Relaxed structures from a DFT study of interstitial Ti in Ge4SeS3 (P-1)

They can include metastable forms and reference structures, such as a clean host or a free molecule. Learned potentials proposed many of the starting structures, and made any amorphous part.

A periodic cell (Ge32S24Se8Ti, charge -1, atomic moments summing to 0.7 μB), relaxed in r2SCAN+rVV10:
65
Lattice="2.3529 -11.3034 -0.0003 -11.5463 -0.0593 -0.0006 -3.515 2.8268 -10.6645" pbc="T T T"
Ge -12.644 -7.242 -9.608
Ge -10.362 -4.546 -9.47
Ge -8.078 -1.768 -9.464
Ge -5.769 1.084 -9.482
Ge -6.805 -7.438 -9.411
Ge -2.276 -1.65 -9.415
Ge -11.461 1.093 -9.403
S -12.734 -4.878 -9.269
S -3.485 -7.785 -9.191
Ge -4.41 -4.619 -9.22
S -9.183 -7.808 -9.091
S -6.829 -5.033 -9.079
S -10.46 -2.133 -9.092
S -8.136 0.638 -9.122
S -13.889 0.751 -9.117
S -4.621 -2.213 -9.043
S -9.772 -4.973 -7.072
Se -0.614 -7.427 -7.048
Se -7.567 -2.181 -6.966
S -10.994 0.708 -6.982
S -5.336 0.672 -7.046
Se -6.273 -7.88 -6.904
Se -1.891 -1.775 -6.894
Ge -3.82 -7.425 -6.849
S -3.977 -5.111 -6.823
Ge -9.661 -7.334 -6.698
Ge -7.424 -4.685 -6.721
Ge -10.889 -1.698 -6.704
Ge -5.078 -1.701 -6.66
Ge -2.225 0.758 -6.733
Ge -8.487 0.922 -6.647
Ti -2.032 -8.958 -5.584
Ge -1.845 -4.556 -5.58
Ge -4.428 -9.602 -4.308
Ge -1.841 -6.71 -4.206
Ge -7.751 -6.79 -3.982
Ge -5.372 -3.894 -4.021
Ge -8.889 -1.14 -3.976
Ge -10.003 -9.498 -3.917
Ge -11.06 -4.002 -3.895
Ge -3.265 -0.881 -3.911
Se -5.22 -6.404 -3.785
Se -6.397 -0.758 -3.779
Se -12.222 -0.732 -3.781
S -7.581 -9.167 -3.664
Se -10.916 -6.47 -3.7
S -8.725 -3.545 -3.671
S -2.987 -3.537 -3.676
S -1.267 -9.786 -3.586
S -4.57 -9.219 -1.865
S -2.276 -6.455 -1.845
S -8.02 -6.338 -1.59
S -5.794 -3.548 -1.637
S -0.05 -3.519 -1.564
S -9.291 -0.704 -1.61
S 1.242 -9.214 -1.491
Ge -6.946 -9.575 -1.362
Ge -4.624 -6.854 -1.36
Ge -2.407 -4.084 -1.369
S -3.479 -0.834 -1.43
Ge -8.175 -3.938 -1.311
Ge -0.15 -1.071 -1.307
Ge -1.17 -9.65 -1.199
Ge -5.87 -1.139 -1.229
Ge -10.312 -6.886 -0.951

A periodic cell (Ge32S24Se8Ti, charge -1, atomic moments summing to 2.1 μB), relaxed in r2SCAN+rVV10:
65
Lattice="2.3529 -11.3034 -0.0003 -11.5463 -0.0593 -0.0006 -3.515 2.8268 -10.6645" pbc="T T T"
Ge -4.475 -4.088 -10.445
Ge -7.297 -7.486 -10.342
Ge -1.102 -7.36 -9.434
Ge -2.23 -1.738 -9.377
Ge -11.436 0.925 -9.381
Ge -5.705 1.022 -9.391
Ge -7.852 -2.069 -9.329
S -9.281 -7.988 -9.168
Ti -5.317 -6.21 -9.247
Ge -10.201 -4.805 -9.221
S -4.618 -2.04 -9.197
S -12.727 -5.039 -9.075
S -10.285 -2.377 -9.068
S -13.81 0.588 -9.069
S -8.038 0.616 -9.133
S -3.414 -7.868 -8.967
S -7.308 -4.714 -8.973
Se -6.342 -7.681 -7.093
S -4.109 -5.098 -7.14
S -10.869 0.567 -7.045
S -5.104 0.584 -7
Se -0.542 -7.826 -6.918
Se -1.737 -2.155 -6.902
S -9.914 -5.099 -6.841
Ge -1.76 -4.719 -6.763
Se -7.544 -2.045 -6.787
Ge -5.007 -1.83 -6.757
Ge -8.49 1.079 -6.834
Ge -9.581 -7.487 -6.694
Ge -7.482 -4.646 -6.656
Ge -10.724 -1.84 -6.731
Ge -2.756 0.971 -6.696
Ge -3.933 -7.364 -6.479
Ge -7.549 -6.834 -3.996
Ge -10.997 -3.945 -3.967
Ge -5.249 -3.9 -4.036
Ge -3.046 -1.096 -3.965
Ge -9.895 -9.52 -3.92
Ge -1.831 -6.75 -3.879
Ge -8.799 -1.239 -3.882
Ge -4.121 -9.548 -3.811
Se -4.996 -6.446 -3.847
S -7.505 -9.267 -3.706
S -2.87 -3.486 -3.697
Se -12.11 -0.74 -3.698
Se -10.884 -6.44 -3.596
S -8.623 -3.64 -3.58
Se -6.305 -0.75 -3.571
S -1.763 -9.144 -3.401
S -7.517 -6.57 -1.61
S -2.357 -6.172 -1.584
S -5.624 -3.758 -1.625
S 0.026 -3.507 -1.602
S -9.226 -0.761 -1.551
S -4.79 -9.078 -1.5
S 1.198 -9.092 -1.515
S -3.423 -0.693 -1.533
Ge -7.164 -9.629 -1.314
Ge -5.058 -6.421 -1.268
Ge -2.379 -3.763 -1.322
Ge -8.003 -4.235 -1.247
Ge -11.58 -1.177 -1.202
Ge -1.076 -9.643 -1.145
Ge -10.332 -6.618 -1.075
Ge -5.762 -1.221 -1.115

A periodic cell (Ge32S24Se8Ti, charge +2), relaxed in r2SCAN+rVV10 with forces of up to 0.12 eV/Å left:
65
Lattice="2.3529 -11.3034 -0.0003 -11.5463 -0.0593 -0.0006 -3.515 2.8268 -10.6645" pbc="T T T"
Ge -1.198 -7.242 -9.505
Ge -11.301 0.754 -9.472
Ge -6.776 -7.373 -9.442
Ge -4.574 -4.589 -9.371
Ge -2.311 -1.92 -9.404
Ge -8.229 -1.701 -9.429
Ge -5.734 1.092 -9.388
Ge -10.194 -4.462 -9.326
S -9.167 -7.87 -9.211
S -13.793 0.503 -9.213
S -3.464 -7.788 -9.11
S -12.617 -4.982 -9.105
S -4.703 -2.181 -9.074
S -10.651 -1.736 -9.13
S -8.097 0.735 -9.068
S -6.933 -4.986 -9.031
Se -0.582 -7.76 -7.123
S -9.758 -5.119 -7.003
S -3.957 -4.986 -7.015
S -5.211 0.684 -7.043
Se -6.348 -7.778 -6.929
Ge -9.607 -7.469 -6.868
Se -7.646 -2.141 -6.933
Se -1.834 -2.069 -6.904
S -10.922 0.685 -6.944
Ge -2.875 1.042 -6.816
Ge -3.834 -7.364 -6.677
Ge -7.399 -4.662 -6.653
Ge -1.605 -4.599 -6.687
Ge -10.842 -1.766 -6.733
Ge -5.109 -1.753 -6.718
Ge -8.477 1.026 -6.667
Ge -9.672 -9.744 -4.81
Ge -11.042 -3.959 -4.024
Ge -5.269 -3.854 -4.022
Ge -8.851 -1.27 -3.971
Ge -4.264 -9.522 -3.889
Ge -7.734 -6.816 -3.915
Ge -1.963 -6.736 -3.939
Ge -3.027 -1.015 -3.904
Se -5.2 -6.399 -3.777
Se -10.971 -6.49 -3.749
S -8.651 -3.665 -3.711
S -2.89 -3.448 -3.671
Se -6.361 -0.733 -3.729
S -7.66 -9.278 -3.605
S -1.877 -9.13 -3.627
Se -12.055 -0.671 -3.641
Ti -8.555 -10.438 -1.663
S 1.026 -9.101 -1.597
S -8.051 -6.397 -1.555
S -2.33 -6.267 -1.582
S -0.019 -3.671 -1.552
S -5.763 -3.537 -1.635
S -3.499 -0.661 -1.554
S -4.562 -9.055 -1.455
S -9.237 -0.887 -1.548
Ge -8.142 -3.966 -1.355
Ge -1.344 -9.576 -1.255
Ge -4.691 -6.631 -1.276
Ge -2.462 -3.874 -1.318
Ge -5.876 -1.123 -1.26
Ge -10.446 -6.755 -1.234
Ge -11.381 -1.628 -0.635
Ge -6.582 -9.296 -0.318

A periodic cell (Ge32S24Se8Ti, charge +1, atomic moments summing to 0.8 μB), relaxed in r2SCAN+rVV10 with forces of up to 0.17 eV/Å left:
65
Lattice="2.3529 -11.3034 -0.0003 -11.5463 -0.0593 -0.0006 -3.515 2.8268 -10.6645" pbc="T T T"
Ge -4.373 -4.118 -10.323
Ge -7.409 -7.242 -9.995
Ge -1.063 -7.394 -9.456
Ge -7.991 -1.86 -9.395
Ge -2.218 -1.739 -9.389
Ge -11.434 0.942 -9.356
Ge -5.673 0.914 -9.363
Ge -10.345 -4.688 -9.3
S -4.621 -2.069 -9.171
S -9.386 -7.95 -9.097
Ti -5.105 -6.312 -9.106
S -12.767 -5.047 -9.11
S -7.249 -4.962 -9.129
S -10.386 -2.26 -9.072
S -13.809 0.584 -9.072
S -8.05 0.6 -9.099
S -3.369 -7.948 -8.942
Se -6.296 -7.734 -7.069
S -4.114 -5.12 -7.143
S -5.117 0.536 -6.992
S -10.884 0.607 -7.013
Se -0.58 -7.815 -6.928
S -9.934 -5.042 -6.934
Se -7.55 -2.167 -6.892
Se -1.775 -2.156 -6.902
Ge -1.734 -4.708 -6.77
Ge -8.499 1.018 -6.77
Ge -7.525 -4.73 -6.725
Ge -5.017 -1.889 -6.738
Ge -10.776 -1.812 -6.695
Ge -2.754 0.963 -6.705
Ge -9.664 -7.427 -6.612
Ge -3.933 -7.36 -6.353
Ge -9.888 -9.547 -3.957
Ge -7.567 -6.799 -3.952
Ge -10.986 -3.961 -3.981
Ge -5.236 -3.848 -3.997
Ge -3.025 -1.092 -3.976
Ge -4.077 -9.538 -3.898
Ge -1.808 -6.751 -3.86
Ge -8.828 -1.216 -3.929
Se -5.017 -6.382 -3.813
S -7.501 -9.235 -3.708
S -2.867 -3.487 -3.663
Se -12.093 -0.765 -3.713
Se -6.316 -0.733 -3.704
Se -10.866 -6.467 -3.649
S -8.617 -3.613 -3.612
S -1.732 -9.158 -3.466
S -7.52 -6.493 -1.588
S -5.683 -3.499 -1.594
S 0.045 -3.53 -1.608
S -9.225 -0.749 -1.577
S -4.742 -9.114 -1.524
S 1.221 -9.12 -1.534
S -2.292 -6.277 -1.528
S -3.435 -0.689 -1.541
Ge -7.144 -9.626 -1.347
Ge -8.029 -4.132 -1.258
Ge -2.338 -3.83 -1.306
Ge -1.054 -9.654 -1.226
Ge -4.915 -6.627 -1.229
Ge -11.574 -1.194 -1.221
Ge -5.821 -1.123 -1.236
Ge -10.272 -6.669 -1.103

A periodic cell (Ge32S24Se8Ti, charge +4), relaxed in r2SCAN+rVV10 with forces of up to 0.14 eV/Å left:
65
Lattice="2.3529 -11.3034 -0.0003 -11.5463 -0.0593 -0.0006 -3.515 2.8268 -10.6645" pbc="T T T"
Ge -7.938 -1.783 -9.68
Ge -11.614 1.177 -9.457
Ge -1.066 -7.357 -9.445
Ge -10.262 -4.792 -9.361
Ge -5.525 1.114 -9.386
Ge -6.867 -7.397 -9.333
Ge -4.341 -4.699 -9.348
Ge -2.233 -1.66 -9.317
S -10.333 -2.284 -9.181
S -7.976 0.664 -9.173
S -9.221 -7.807 -9.089
S -3.416 -7.81 -9.05
S -6.807 -5.058 -9.143
S -4.486 -2.214 -9.141
S -13.878 0.656 -9.089
S -12.654 -5.02 -9.03
S -10.952 0.656 -7.247
Se -7.465 -2.154 -7.118
S -9.709 -4.977 -7.01
S -3.923 -5.015 -6.965
S -5.164 0.646 -7.021
Se -6.318 -7.794 -6.945
Se -0.565 -7.733 -6.933
Se -1.718 -2.091 -6.946
Ge -10.795 -1.712 -6.775
Ge -8.599 1.016 -6.786
Ge -3.766 -7.423 -6.669
Ge -7.315 -4.655 -6.744
Ge -1.546 -4.661 -6.655
Ge -4.978 -1.749 -6.734
Ge -9.628 -7.376 -6.612
Ge -2.814 1.067 -6.615
Ge -8.779 -1.116 -4.189
Ge -9.946 -9.463 -3.961
Ge -1.878 -6.738 -3.996
Ge -4.138 -9.576 -3.909
Ge -7.656 -6.658 -3.901
Ge -5.204 -3.907 -3.938
Ge -10.977 -3.808 -3.889
Ge -3.15 -1.108 -3.911
Se -10.889 -6.346 -3.752
S -1.757 -9.164 -3.685
S -7.566 -9.071 -3.656
Se -5.13 -6.422 -3.719
S -2.84 -3.492 -3.668
Se -12.18 -0.698 -3.745
Se -6.392 -0.837 -3.583
S -8.591 -3.353 -3.462
S -9.291 -0.583 -1.717
S -4.578 -9.179 -1.561
S 1.125 -9.112 -1.598
S -2.234 -6.323 -1.615
S 0.028 -3.477 -1.568
S -5.606 -3.555 -1.487
Ti -7.51 -2.205 -1.544
S -3.374 -0.548 -1.451
S -8.126 -6.496 -1.411
Ge -6.971 -9.438 -1.306
Ge -1.247 -9.418 -1.328
Ge 0.994 -6.743 -1.269
Ge -2.352 -3.912 -1.322
Ge -0.129 -1.078 -1.277
Ge -4.588 -6.765 -1.25
Ge -5.376 -0.964 -0.415
Ge -8.212 -4.487 -0.335

A periodic cell (Ge32S24Se8Ti, charge +3, atomic moments summing to 0.8 μB), relaxed in r2SCAN+rVV10 with forces of up to 0.16 eV/Å left:
65
Lattice="2.3529 -11.3034 -0.0003 -11.5463 -0.0593 -0.0006 -3.515 2.8268 -10.6645" pbc="T T T"
Ge -2.688 -1.905 -10.249
Ge -11.718 1.529 -10.1
Ge -6.776 -7.463 -9.408
Ge -1.139 -7.349 -9.411
Ge -4.48 -4.758 -9.353
Ge -7.93 -1.802 -9.397
Ge -5.725 1.051 -9.357
Ge -10.265 -4.735 -9.343
S -9.216 -7.69 -9.189
S -4.695 -2.317 -9.224
S -13.981 0.786 -9.241
S -3.497 -7.836 -9.059
S -6.856 -5.076 -9.078
S -12.681 -4.992 -9.111
Ti -12.072 -0.878 -9.109
S -8.1 0.599 -9.102
S -10.239 -2.35 -8.91
S -11.033 0.465 -7.177
Se -1.702 -2.023 -7.085
S -9.695 -5.109 -6.981
S -3.964 -5.003 -6.994
S -5.18 0.634 -7.028
Se -6.394 -7.884 -6.92
Se -0.624 -7.694 -6.938
Se -7.406 -2.22 -6.924
Ge -1.578 -4.585 -6.762
Ge -4.898 -1.752 -6.752
Ge -8.652 0.871 -6.777
Ge -2.807 1.087 -6.797
Ge -9.637 -7.51 -6.723
Ge -3.861 -7.431 -6.678
Ge -7.304 -4.751 -6.71
Ge -10.941 -1.685 -6.23
Ge -7.623 -6.851 -4.062
Ge -9.92 -9.558 -3.96
Ge -4.157 -9.534 -4.011
Ge -1.956 -6.741 -3.989
Ge -5.266 -3.914 -4.033
Ge -3.086 -1.101 -3.96
Ge -10.995 -3.933 -3.872
Ge -8.753 -1.208 -3.898
S -7.538 -9.245 -3.675
S -1.783 -9.145 -3.7
Se -10.942 -6.425 -3.727
Se -5.142 -6.427 -3.745
S -2.908 -3.499 -3.667
Se -6.299 -0.78 -3.718
Se -12.119 -0.767 -3.623
S -8.644 -3.576 -3.432
S -4.609 -9.205 -1.631
S -8.034 -6.429 -1.6
S -2.304 -6.341 -1.616
S -5.712 -3.582 -1.587
S -3.5 -0.642 -1.578
S 1.116 -9.109 -1.549
S -0.078 -3.516 -1.49
S -9.281 -0.627 -1.491
Ge -1.332 -9.504 -1.328
Ge -7.003 -9.429 -1.308
Ge -10.38 -6.829 -1.341
Ge -2.548 -3.954 -1.293
Ge -4.653 -6.807 -1.229
Ge -7.963 -4.099 -1.212
Ge -5.82 -1.146 -1.248
Ge -0.11 -1.061 -1.003

A periodic cell (Ge32S24Se8Ti, charge +2), relaxed in r2SCAN+rVV10:
65
Lattice="2.3529 -11.3034 -0.0003 -11.5463 -0.0593 -0.0006 -3.515 2.8268 -10.6645" pbc="T T T"
Ge -2.302 -4.006 -10.585
Ge -6.974 -7.198 -9.531
Ge -4.598 -4.492 -9.452
Ge -1.115 -7.512 -9.413
Ge -8.02 -1.719 -9.423
Ge -11.473 0.981 -9.406
Ge -5.731 1.065 -9.379
Ge -10.05 -4.645 -9.296
Ge -2.401 -1.742 -9.328
S -9.296 -7.874 -9.16
S -3.481 -7.808 -9.112
S -7.307 -4.845 -9.095
S -10.382 -2.243 -9.119
S -4.721 -2.106 -9.076
S -13.875 0.608 -9.111
S -8.117 0.704 -9.085
S -12.611 -5.133 -8.943
S -4.045 -4.932 -7.097
Se -6.388 -7.744 -6.997
S -10.942 0.619 -7.039
S -5.206 0.679 -7.006
Se -0.621 -7.794 -6.94
S -9.915 -4.998 -6.926
Se -7.603 -2.079 -6.894
Se -1.79 -2.116 -6.946
Ge -3.878 -7.328 -6.753
Ge -10.785 -1.802 -6.764
Ge -9.691 -7.402 -6.745
Ge -7.519 -4.607 -6.72
Ge -5.095 -1.716 -6.66
Ge -8.566 1.017 -6.734
Ge -2.831 0.978 -6.715
Ge -1.732 -4.617 -6.573
Ge -7.378 -6.75 -4.503
Ge -9.983 -9.786 -4.212
Ge -4.202 -9.492 -3.971
Ge -5.315 -3.819 -3.952
Ge -1.9 -6.731 -3.905
Ge -11.064 -3.853 -3.901
Ge -3.11 -1.091 -3.933
Ge -8.886 -1.007 -3.947
Se -10.86 -6.439 -3.776
Se -4.968 -6.371 -3.826
Se -12.083 -0.933 -3.793
Se -6.361 -0.692 -3.758
S -1.832 -9.111 -3.705
S -2.966 -3.466 -3.651
S -8.739 -3.404 -3.666
S -7.742 -8.985 -3.486
Ti -9.348 -7.525 -2.244
S 1.067 -9.461 -1.75
S -7.683 -6.069 -1.795
S -5.793 -3.408 -1.58
S -3.517 -0.633 -1.578
S -4.597 -9.146 -1.549
S -2.236 -6.31 -1.545
S 0.001 -3.549 -1.54
S -9.243 -0.71 -1.539
Ge -1.308 -9.531 -1.346
Ge -4.649 -6.707 -1.269
Ge -2.393 -3.888 -1.277
Ge -8.161 -3.801 -1.31
Ge -5.861 -1.034 -1.263
Ge -11.633 -1.169 -1.242
Ge -6.868 -9.691 -0.901

A periodic cell (Ge32S24Se8Ti, charge +2), relaxed in r2SCAN+rVV10 with forces of up to 0.12 eV/Å left:
65
Lattice="2.3529 -11.3034 -0.0003 -11.5463 -0.0593 -0.0006 -3.515 2.8268 -10.6645" pbc="T T T"
Ge -4.625 -4.611 -9.47
Ge -2.413 -1.552 -9.549
Ge -11.592 1.048 -9.512
Ge -6.981 -7.489 -9.407
Ge -1.08 -7.4 -9.395
Ge -10.338 -4.666 -9.366
Ge -8.103 -1.907 -9.447
Ge -5.519 1.019 -9.335
S -4.744 -2.199 -9.163
S -9.316 -7.861 -9.098
S -3.456 -7.874 -9.096
S -12.726 -5.033 -9.054
S -6.97 -5.043 -9.129
S -10.456 -2.255 -9.077
S -2.75 0.783 -9.09
S -8.038 0.519 -9.016
S -11 0.626 -7.133
Se -6.402 -7.829 -6.957
S -9.791 -5.088 -6.996
S -3.964 -5.053 -6.976
Se -7.608 -2.206 -6.95
Se -1.791 -2.108 -7
S -5.362 0.648 -6.95
Se -0.648 -7.754 -6.876
Ge -7.439 -4.723 -6.757
Ge -5.143 -1.744 -6.772
Ge -9.662 -7.502 -6.693
Ge -3.864 -7.532 -6.729
Ge -1.546 -4.631 -6.7
Ge -10.824 -1.749 -6.728
Ge -2.963 1.023 -6.727
Ge -8.692 0.97 -6.638
Ge -5.073 -4.194 -4.855
Ge -2.698 -1.107 -4.544
Ge -9.861 -9.529 -3.97
Ge -7.687 -6.764 -3.952
Ge -11.091 -3.909 -3.975
Ge -4.097 -9.495 -3.92
Ge -1.905 -6.689 -3.932
Ge -8.831 -1.156 -3.907
Se -5.144 -6.5 -3.817
Se -11.854 -0.774 -3.849
Se -6.263 -0.79 -3.8
S -7.522 -9.152 -3.659
S -1.765 -9.086 -3.655
Se -10.935 -6.417 -3.742
S -8.722 -3.534 -3.679
S -3.05 -3.408 -3.622
Ti -4.724 -1.967 -2.375
S -3.038 -0.521 -1.844
S -4.596 -9.195 -1.564
S 1.185 -9.103 -1.589
S -8.091 -6.352 -1.575
S -0.004 -3.49 -1.559
S -9.154 -0.712 -1.551
S -2.285 -6.338 -1.531
S -5.891 -3.749 -1.433
Ge -6.976 -9.583 -1.284
Ge -1.171 -9.562 -1.32
Ge -10.436 -6.784 -1.262
Ge -4.689 -6.747 -1.255
Ge -8.275 -3.956 -1.305
Ge -11.578 -1.099 -1.283
Ge -2.307 -3.978 -1.062
Ge -5.794 -1.416 -0.109

A periodic cell (Ge32S24Se8Ti, charge +1, atomic moments summing to 0.8 μB), relaxed in r2SCAN+rVV10 with forces of up to 0.28 eV/Å left:
65
Lattice="2.3529 -11.3034 -0.0003 -11.5463 -0.0593 -0.0006 -3.515 2.8268 -10.6645" pbc="T T T"
Ge -4.609 -6.809 -10.539
Ge -6.927 -7.285 -9.566
Ge -2.264 -1.767 -9.487
Ge -8.101 -1.749 -9.479
Ge -12.338 -7.486 -9.369
Ge -10.295 -4.568 -9.388
Ge -5.756 0.913 -9.401
Ge -11.584 1.191 -9.429
Ge -4.709 -4.601 -9.254
S -4.652 -2.182 -9.169
S -9.642 -7.745 -9.127
S -12.66 -5.067 -9.127
S -7.036 -4.902 -9.083
S -10.464 -2.146 -9.126
S -13.938 0.585 -9.14
S -8.142 0.669 -9.136
S -3.358 -7.933 -8.946
Se -6.438 -7.723 -7.061
S -5.22 0.614 -7.057
S -11.009 0.698 -7.056
S -9.871 -4.962 -7.01
S -4.056 -5.016 -7.02
Se -7.588 -2.104 -6.971
Se -1.778 -2.131 -6.973
Se -0.72 -7.775 -6.869
Ge -9.732 -7.394 -6.765
Ge -1.626 -4.666 -6.772
Ge -5.074 -1.787 -6.773
Ge -10.82 -1.707 -6.767
Ge -8.636 1.063 -6.77
Ge -7.519 -4.617 -6.667
Ge -2.851 0.995 -6.746
Ge -3.976 -7.398 -6.581
Ge -9.585 -9.39 -4.211
Ge -3.137 -1.382 -4.169
Ge -4.098 -9.527 -3.967
Ge -7.621 -6.751 -4
Ge -5.295 -3.899 -4
Ge -11.11 -3.812 -3.993
Ge -8.925 -1.096 -4.007
Ge -1.856 -6.757 -3.919
S -7.228 -9.182 -3.791
Se -5.154 -6.38 -3.765
Se -10.948 -6.325 -3.769
S -2.859 -3.728 -3.767
Se -6.428 -0.711 -3.799
S -1.667 -9.214 -3.735
S -8.73 -3.488 -3.722
Se -12.321 -0.558 -3.571
Ti -0.258 -10.242 -2.187
S -9.908 -9 -1.796
S -3.558 -1.054 -1.759
S -4.485 -9.189 -1.592
S -2.242 -6.402 -1.553
S -8.039 -6.258 -1.63
S -5.833 -3.525 -1.643
S -0.017 -3.461 -1.606
S -9.275 -0.664 -1.611
Ge -6.919 -9.526 -1.369
Ge -8.188 -3.88 -1.365
Ge -10.374 -6.738 -1.277
Ge -2.404 -3.949 -1.348
Ge -5.893 -1.129 -1.299
Ge -4.603 -6.785 -1.235
Ge -11.575 -1.149 -1.063

A periodic cell (Ge32S24Se8Ti, charge +1, atomic moments summing to 0.7 μB), relaxed in r2SCAN+rVV10:
65
Lattice="2.3529 -11.3034 -0.0003 -11.5463 -0.0593 -0.0006 -3.515 2.8268 -10.6645" pbc="T T T"
Ti -2.715 -6.009 -10.361
Ge -1.641 -8.301 -9.412
Ge -6.886 -7.478 -9.396
Ge -10.411 -4.589 -9.423
Ge -7.992 -1.736 -9.414
Ge -11.417 0.973 -9.354
Ge -13.677 -1.985 -9.34
Ge -5.401 0.732 -9.301
S -9.314 -7.909 -9.156
S -3.909 -7.584 -9.082
S -6.881 -5.024 -9.077
Ge -4.556 -4.596 -9.128
S -10.393 -2.181 -9.075
S -12.814 -4.848 -8.961
S -4.567 -2.25 -9.04
S -13.749 0.488 -9.026
S -7.936 0.658 -9.05
S -9.838 -5.056 -7.082
Se -0.734 -7.832 -7.047
S -10.845 0.585 -6.958
Se -6.505 -7.804 -6.872
Se -7.519 -2.159 -6.914
S -5.067 0.547 -6.949
Ge -9.756 -7.464 -6.843
S -4.126 -4.929 -6.822
Se -1.754 -2.08 -6.833
Ge -7.475 -4.68 -6.698
Ge -10.744 -1.833 -6.685
Ge -8.463 0.982 -6.699
Ge -2.715 0.979 -6.652
Ge -4.018 -7.342 -6.625
Ge -1.72 -4.594 -6.552
Ge -4.993 -1.847 -6.63
Ge -9.662 -9.663 -4.385
Ge -4.134 -9.506 -3.971
Ge -7.659 -6.806 -4.018
Ge -11.088 -3.879 -3.999
Ge -8.847 -1.114 -3.975
Ge -3.115 -1.034 -3.952
Ge -1.958 -6.729 -3.934
Ge -5.355 -3.828 -3.947
Se -10.971 -6.425 -3.792
Se -12.104 -0.825 -3.843
S -7.382 -9.21 -3.726
Se -5.183 -6.366 -3.734
S -8.713 -3.52 -3.683
S -2.976 -3.445 -3.67
Se -6.342 -0.724 -3.729
S -1.745 -9.115 -3.619
S 1.374 -9.132 -1.872
S -4.607 -9.163 -1.603
S -8.075 -6.305 -1.628
S -2.328 -6.277 -1.578
S -5.783 -3.519 -1.577
S -0.02 -3.526 -1.641
S -9.259 -0.716 -1.606
S -3.481 -0.619 -1.566
Ge -10.39 -6.724 -1.412
Ge -11.619 -1.157 -1.369
Ge -7.036 -9.589 -1.315
Ge -1.543 -9.552 -1.274
Ge -8.184 -3.883 -1.32
Ge -2.43 -3.853 -1.316
Ge -4.695 -6.753 -1.239
Ge -5.836 -1.105 -1.224

A periodic cell (Ge32S24Se8Ti, charge -1, atomic moments summing to 0.7 μB), relaxed in r2SCAN+rVV10:
65
Lattice="2.3529 -11.3034 -0.0003 -11.5463 -0.0593 -0.0006 -3.515 2.8268 -10.6645" pbc="T T T"
Ge -7.005 -7.329 -9.714
Ge -4.604 -4.515 -9.461
Ge -7.985 -1.776 -9.369
Ge -2.255 -1.712 -9.443
Ge -11.501 1.031 -9.353
Ge -1.146 -7.322 -9.306
Ge -10.359 -4.638 -9.299
Ge -5.731 1.225 -9.296
S -7.013 -4.947 -9.173
S -4.644 -2.027 -9.238
S -9.3 -7.871 -9.07
S -8.088 0.668 -9.098
S -10.383 -2.206 -9.049
S -13.883 0.637 -9.029
S -3.496 -7.708 -8.815
S -12.744 -5.007 -8.831
S -4.503 -4.376 -7.071
Se -6.41 -7.743 -6.97
S -9.737 -5.046 -6.988
S -10.957 0.638 -6.991
S -5.148 0.681 -6.989
Se -0.553 -7.757 -6.876
Se -7.449 -2.174 -6.898
Se -1.73 -2.103 -6.894
Ge -4.861 -1.964 -6.761
Ge -8.62 1.092 -6.766
Ge -9.564 -7.426 -6.678
Ge -7.311 -4.702 -6.732
Ge -10.787 -1.766 -6.682
Ge -2.76 1.036 -6.645
Ge -3.939 -7.448 -6.45
Ge -1.338 -4.567 -6.403
Ge -3.935 -9.609 -5.072
Ti -3.734 -5.195 -5.069
Ge -7.657 -6.866 -3.972
Ge -11.235 -3.824 -3.979
Ge -5.902 -3.657 -3.976
Ge -8.81 -1.191 -3.964
Ge -3.06 -1.171 -4.002
Ge -9.905 -9.528 -3.943
S -1.8 -9.056 -3.841
Ge -1.951 -6.74 -3.81
Se -11.052 -6.333 -3.754
Se -6.255 -1.116 -3.803
S -8.773 -3.591 -3.682
Se -12.115 -0.732 -3.704
S -7.56 -9.229 -3.592
Se -5.153 -6.748 -3.625
S -2.76 -3.538 -3.617
S 1.053 -9.13 -1.584
S -8.145 -6.393 -1.584
S -5.81 -3.677 -1.584
S -9.225 -0.763 -1.571
S -3.521 -0.658 -1.628
S -2.289 -6.383 -1.471
S 0.003 -3.488 -1.523
Ge -1.369 -9.555 -1.447
S -4.592 -9.342 -1.399
Ge 1.028 -6.724 -1.254
Ge -8.239 -3.992 -1.278
Ge -5.876 -1.224 -1.285
Ge -6.965 -9.657 -1.193
Ge -2.367 -3.945 -1.181
Ge -11.607 -1.132 -1.203
Ge -4.677 -6.98 -1.06
